Calculated properties

## OsRuP4 (P2/m), (110) surface, 10.1 Å film
DFT (r2SCAN) results
γ_surf: 1.70 J/m^2

## orthorhombic Ca3N3V(001) (No. 63), 12.5 Å slab
DFT (PBEsol) results
γ_surf: 0.92 J/m^2

## tetragonal Au2BiMg(110) (No. 123), 9.7 Å slab
BEEF-vdW results
remark: doubtful: it includes the strain energy of another functional's geometry
γ_surf: 0.57 J/m^2

## hexagonal Ir3Zn(11-20) (No. 187), 4.1 Å slab
DFT (LDA) results
remark: doubtful: it includes the strain energy of another functional's geometry
γ_surf: 3.44 J/m^2

## rhombohedral Al2NiSr(11-20) (No. 160), 4.2 Å slab
hybrid DFT (HSE06) results
remark: doubtful: it includes the strain energy of another functional's geometry
γ_surf: 1.04 J/m^2

## monoclinic Ga2SSeTe(010) (No. 8), 9.7 Å slab
DFT (PBEsol) results
γ_surf: 0.33 J/m^2

## tetragonal LaPd2Sc(110) (No. 123), 4.8 Å slab
MACE-MPA-0 (machine-learned potential) results
γ_surf: 0.69 J/m^2

## tetragonal Cu2Si2Zr(100) (No. 139), 9.3 Å slab
hybrid DFT (HSE06) results
remark: doubtful: it includes the strain energy of another functional's geometry
γ_surf: 1.86 J/m^2

## rhombohedral F6RbRu(11-20) (No. 166), 11.7 Å slab
DFT (PBEsol) results
γ_surf: 0.07 J/m^2

## cubic CoRuSc2(110) (No. 225), 8.8 Å slab
DFT (PBEsol) results
γ_surf: 2.12 J/m^2

## monoclinic Co7Ga3(010) (No. 12), 8.1 Å slab
DFT (PBEsol) results
γ_surf: 2.02 J/m^2

## cubic GeHgSr2(110) (No. 225), 5.5 Å slab
DFT (PBEsol) results
γ_surf: 0.61 J/m^2

## tetragonal BaPt2Zn4(100) (No. 136), 7.9 Å slab
DFT (r2SCAN) results
γ_surf: 1.08 J/m^2

## monoclinic NbTa10(001) (No. 12), 21.3 Å slab
SevenNet-l3i5 (machine-learned potential) results
γ_surf: 2.36 J/m^2

## tetragonal CdNa2S4Sn(100) (No. 82), 9.7 Å slab
PET-OMat-S (machine-learned potential) results
γ_surf: 0.33 J/m^2

## Nb2Sn (I4/mmm), (001) surface, 4.5 Å film
hybrid DFT (HSE06) results
remark: doubtful: it includes the strain energy of another functional's geometry
γ_surf: 2.81 J/m^2